DFT results

## tungsten diarsenide (space group C2/m)
PBE results
density of states within about 0.2 eV of the Fermi level: 0.409 states/eV per atom

## TaW (space group R-3m)
vdW-DF2 results
density of states within about 0.2 eV of the Fermi level: 1.141 states/eV per atom
mean Fermi velocity: 4.964 10⁵ m/s

## TiNbO4 (space group I-4m2), ε_[110] = +0.8%, uniaxial
WC results
density of states within about 0.2 eV of the Fermi level: 0.636 states/eV per atom
spin polarisation near the Fermi level: 43.12 %
largest spin moment on one atom: 0.332 μB
energy relative to the unstrained cell: 0.476 meV/atom
uniaxial stress, positive in tension: 1.046 GPa

## Sr2TiRuO6 (space group I4/m)
r2SCAN results
density of states within about 0.2 eV of the Fermi level: 0.595 states/eV per atom

## WRe7 (space group P2/m), on the lattice of WMo7
PBE results
remark: doubtful: a control may not isolate what it is meant to, or may not be quite as described
density of states within about 0.2 eV of the Fermi level: 0.946 states/eV per atom

## InBAsSb (space group Pmm2)
RPBE results
remark: doubtful
density of states within about 0.2 eV of the Fermi level: 0.242 states/eV per atom

## ordered Hf0.5Zr0.5 (space group P-6m2)
PBEsol results
density of states within about 0.2 eV of the Fermi level: 0.908 states/eV per atom
mean Fermi velocity: 3.290 10⁵ m/s

## HfZrTiSe6, two-dimensional structure, ε_biax = -2.4% in plane
PBE results
density of states within about 0.2 eV of the Fermi level: 0.184 states/eV per atom
energy relative to the unstrained cell: 12.25 meV/atom
mean in-plane stress, positive in tension: -1.922 N/m